Task: estimate the PBEsol result for Ta3Al3C5 in Cm.
Answer: mean distance from Al to its 3 nearest neighbours 2.130 Å